Computed values

| formula | symmetry | case | theory | remark | calculated energy band gap [eV] |
|---|---|---|---|---|---|
| intermetallic Rh2Co3 | I4/mmm, tetragonal | - | WC | - | 0.00 |
| Hg2Ag3CuSi2S8 | P1, triclinic | - | r2SCANh | - | 1.47 |
| Mg6MnGa2 | - | (10-10) film, about 14 Å thick (on the ordered crystal's own axes) | HSE12s | not the ground state | 0.00 |
| tungsten aluminum oxide (WAlO4) | Cmmm, orthorhombic | (100) facet, slab thickness = 15.9 Å | hybrid DFT (HSE06) | - | 0.00 |
| Ir2SbAsTe2 | P21, monoclinic | - | DFT (PBEsol) | - | 0.48 |
| CoNbTi2Hf3Sb2 | Amm2, orthorhombic | - | optB88-vdW | - | 0.00 |
| ordered MgSe0.25Te0.75 | R3m, rhombohedral | - | hybrid DFT (HSE06) | - | 2.80 |
| thulium manganese germanide (TmMn2Ge2) | I4/mmm, tetragonal | - | DFT (r2SCAN) | - | 0.00 |